First-principles data

Compound, Space group, System, Theory, Calculated smallest direct gap [eV]
MgCd2ZnTe4, Cm, -1% biaxial strain in the (001) plane, PBE0@PBE, 2.450